Calculated properties

Task: estimate the DFT-PBEsol result for Mg3ZnSn2O8 (No. 166) (remark: doubtful).
Answer: one-third of the trace of the high-frequency dielectric tensor 4.301 and directionally averaged long-wavelength refractive index 2.074

Q: What does BEEF-vdW give for Mg2SnSiAs4 (No. 82) (remark: without LO-TO splitting)?
A: The highest optical phonon frequency at Γ is 359 cm^-1.